DFT results

At the r²SCAN level, a Ga substitutional on Al (site 1 of 4) in SrLa3Al8 [P3m1, No. 156] (substituted fraction x = 1/24) shows a ΔE_sub of -0.1 eV.
At the HSE level, a Sn substitutional on vanadium (6-fold site) in Ti2V3C4 [C2/m, No. 12] (substituted fraction x = 1/9) shows a density of electronic states g(E) within roughly 0.4 eV on either side of the Fermi level of 0.327 states/eV per atom.
At the GGA-PBEsol level, a Zr substitutional on W (site 1 of 2) in TaW2MoP4 [P3m1, No. 156] (substituted fraction x = 1/8) shows a density of electronic states g(E) within roughly 0.4 eV on either side of the Fermi level of 0.384 states/eV per atom.
At the HSEsol level, gamma-Ti3O5 [C2/c] shows a density of electronic states g(E) within roughly 0.4 eV on either side of the Fermi level of 0.283 states/eV per atom.
According to HISS, the BeZn3Se4(11-20) surface [R3m, No. 160] (7.8 Å slab) has a VBM depth below vacuum of 6.8 eV.
According to r²SCAN, the NbAuAl(11-20) surface [P63/mmc, No. 194] (8.8 Å slab) has a density of electronic states g(E) within roughly 0.2 eV on either side of the Fermi level of 0.668 states/eV per atom.
According to r²SCAN, Ca2Pd2Bi [C2/c, No. 15] has a volume of 23 Å³/atom.
In the lab, CuInS2 (chalcopyrite, I-42d) shows a bulk modulus of 71.1 GPa. At the MACE-MPA-0 (machine-learned potential) level, CuAu-ordered CuInS2 [P-4m2] shows a K_0 of 62 GPa.
According to DFT-LDA, the Ti3Sb(111) surface [Pm-3m, No. 221] (11.8 Å slab) has a density of electronic states g(E) within roughly 0.2 eV on either side of the Fermi level of 1.386 states/eV per atom.
At the r²SCAN level, the RbGeVCl6(11-20) surface [P312, No. 149] (9.8 Å slab) (remark: doubtful: the cell isn't fully relaxed) shows a VBM depth below vacuum of 5.9 eV.
According to HSE, BeZnHg3Te5 [Pm, No. 6] has a calculated energy gap of 0.8 eV.
According to r2SCAN+SOC, a Mo substitutional on Ta (site 3 of 3) in VTa3NbC5 [R3m, No. 160] (doped with 11.1% molybdenum) has a density of electronic states g(E) within roughly 0.4 eV on either side of the Fermi level of 0.392 states/eV per atom.
At the PET-OMAD-S (machine-learned potential) level, BaAu2AgGa [I-4m2] shows a Hill shear modulus of 12.37 GPa, a Hill-averaged Young's modulus of 34.96 GPa, a C11 of 79.54 GPa, a C12 of 53.10 GPa, a C13 of 64.96 GPa and a C33 of 91.95 GPa.
According to r²SCAN, a neutral Pt vacancy in Pt3Pd3GeSi2 [P3] (27-atom cell, from the pure elements) has an E_form of 1.4 eV.
At the r²SCAN level, the CuHgSI(100) surface [Pna21, No. 33] (10.6 Å slab) shows a VBM depth below vacuum of 5.3 eV.
According to r²SCAN, a neutral vacancy on the Y sublattice (next to 5 Co and 2 Zn) in Y4Co3Zn [Pmm2, No. 25] (supercell size: 32 atoms, reference: pure elements) has an E_form of 3.3 eV.
At the GGA-PBEsol level, a neutral vacancy on the As sublattice (site 1 of 2) in B5P2As2Sb [R3m, No. 160] (supercell size: 30 atoms, reference: pure elements) shows an E_form of 5.8 eV.
At the GGA-PBEsol level, the Sr3Au2In7(100) surface [C2/m, No. 12] (5.0 Å slab) shows a specific surface energy of 0.7 J/m².
At the r²SCAN level, Ga3NPSb [C2] shows a cell length a of 5.330 Å, a cell parameter along the b axis of 16.32 Å and a cell length c of 3.677 Å.
At the r²SCAN level, a neutral vacancy on the W sublattice (site 3 of 3) in V2W3CN4 [P3m1, No. 156] (supercell of 40 atoms) shows a density of electronic states g(E) within roughly 0.4 eV on either side of the Fermi level of 0.196 states/eV per atom.
At the HSE level, the V4Pd(010) surface [Fmmm, No. 69] (8.5 Å slab) shows a calculated energy gap of 0.0 eV.
At the WC level, CoNiAs [F-43m] shows a density of electronic states g(E) within roughly 0.2 eV on either side of the Fermi level of 0.803 states/eV per atom and a Fermi velocity averaged over the Fermi surface of 3.094 10⁵ m/s.
As measured, undoped AgAlS2 (chalcopyrite, I-42d) has a band gap of 3.13 eV. At the DFT-LDA level, a Bi substitutional on Al in silver aluminium sulfide (AgAlS2) [P3m1, No. 156] (substituted fraction x = 1/9) shows a calculated largest gap near E_F of 1.215 eV and a calculated occupied-unoccupied gap of 1.215 eV.
At the BLYP level, the Ba2SrSeO6(110) surface [Fm-3m, No. 225] (5.9 Å slab) shows a calculated energy gap of 1.7 eV.